{"formula": "marcasite chromium diantimonide", "xc": "PBEsol", "electronic density of states near the Fermi level (within about 0.2 eV) [states/eV per atom]": 0.556, "spin polarization near the Fermi level [%]": -92.65, "maximum site-projected spin moment [μ_B]": 2.009, "measured": "ordered moment = 1.94 μB (marcasite/loellingite type, for Cr, 4 K, neutron diffraction)"}
{"formula": "BiAuSeTe", "sg": "No. 160", "xc": "PW91", "remark": "doubtful", "electronic density of states near the Fermi level (within about 0.2 eV) [states/eV per atom]": 0.033}